Compound	Symmetry	Theory	Electrons per atom (filled shells, C 2p)	Band centre from the valence band top (filled shells, C 2p) [eV]	Electrons per atom (filled shells, H 1s)	Band centre from the valence band top (filled shells, H 1s) [eV]	Electrons per atom (filled shells, N 2p)	Band centre from the valence band top (filled shells, N 2p) [eV]
C8H5N5	P-1, no. 2	r²SCAN+rVV10	2.5	-4.88	0.7	-5.31	3.4	-3.15